Computed values

According to DFT (PBEsol), Tl3SbS3 (R3m) (uniaxially strained by +0.75% along [11-20]) has an E(ε) − E(0) of 0.138 meV atom⁻¹ and a uniaxial tensile stress (negative in compression) of 0.216 GPa.